| compound | symmetry | system | functional | result |
|---|---|---|---|---|
| pyrophanite (MnTiO$_3$) | R-3, no. 148 | face: (0 0 1) | DFT (r2SCAN) | γ_(001) for the most stable termination 0.92 J/m^2 |
| BaCu$_9$Ge$_4$ | I4/mcm, no. 140 | - | DFT (PBEsol) | average energy of a set of vacancies 0.58 eV |